Compound	Symmetry	Method	Real part of the dielectric constant at a wavelength of 633 nm	Absorptive part ε2 of the complex permittivity for 633 nm light
EuCuSb	P6₃/mmc	DFT (r2SCAN)	20	14
monoclinic Ta₆S	-	DFT (r2SCAN)	4.9	27
AgSn	P6₃/mmc	DFT (r2SCAN)	-30	16
MgPd₂In	Fm3̄m	DFT (r2SCAN)	-8.2	3.6
Fe₆CoPt	R3̄m	DFT (r2SCAN)	-4.1	20
Ca₂Ni₄GaGe₃	P4̄m2	DFT (r2SCAN)	-8.6	14
ThCuIn	F-43m	DFT (r2SCAN)	3.9	19
YMgAg₆	C2/m	DFT (r2SCAN)	-9.6	14